compound & space group & method & result \\
\hline
BaCa2Cd5Zn & C2/m & r2SCAN & net magnetization 0.00 μ_B/atom \\
trigonal BeBa₂F₆ & P-3m1 & HSE06 & volume per atom 13.3 A^3/atom \\
GdNi2RhB & P4/mmm & r2SCAN & net magnetization 1.47 μ_B/atom \\
tetragonal WCuKS₄ & I-4 & HSEsol & volume per atom 24.5 A^3/atom \\
Mn2Pt3(CN)6 & P-31m & r2SCAN & net magnetization 0.00 μ_B/atom \\
FrCuNpTe3 & Cmcm & HSE06 & theoretical direct band gap 1.23 eV \\
trigonal Ga₂CuRh₃ & P-3m1 & r2SCAN & mass density 10.73 g/cc; cohesive energy per atom 4.88 eV/atom; electronic density of states at the Fermi level N(E_F) 0.44 per eV per atom \\
trigonal SbP₂Se₃Cl₃ & P31m & r²SCAN+rVV10 & theoretical direct band gap 2.42 eV \\
tetragonal Co₃Y₂P₄ & P-4m2 & r2SCAN & ΔH_f -1.05 eV/atom \\
orthorhombic NiLu & Pnma & r2SCAN & net magnetization 0.00 μ_B/atom \\
BaCrSi2O6 & I4/mmm & r²SCAN+rVV10 & volume per atom 14.0 A^3/atom \\
tetragonal Y₂Eu₂ON₃ & P4/mmm & r2SCAN & volume per atom 15.3 A^3/atom \\